Simulation summary

compound	symmetry	method	minimum optical phonon frequency ω_min at the Γ point (imaginary modes negative) [cm^-1]
trigonal Ga₄TeSe₃	P3m1	r2SCAN+rVV10	14.62
rhombohedral GeSi₇C₈	R3m	PET-OMat-S (machine-learned potential)	96.29